DFT results

subsurface interstitial H under the W(100) surface, 1.2 H atoms/nm², most stable site up to 2.15 Å deep by rev-vdW-DF2 => z(H) − z(top atoms of clean surface) -1.23 Å, nearest-neighbor H–W distance 1.79 Å, atoms-in-molecules (AIM) charge of hydrogen -0.51 e